Calculated properties

compound & space group & system & theory & remark & result \\
\hline
orthorhombic Co₃NiCu₄ & #42 & - & r2SCAN & - & electronic DOS in a window of about ±0.4 eV centered on the Fermi energy 0.774 states/eV per atom; spin polarisation in the vicinity of the Fermi level -61.57 %; largest atomic spin magnetic moment 1.991 μB; ΔH_mix relative to NiCu (Pmma) and CoCu (Pmma) 15.65 meV atom⁻¹ \\
monoclinic BaMg₂Sb₂ & #15 & Sbᵢ⁰ center, 40-atom cell, from the pure elements & LDA & doubtful: it includes the strain energy of another functional's geometry & defect formation enthalpy ΔHf 0.94 eV \\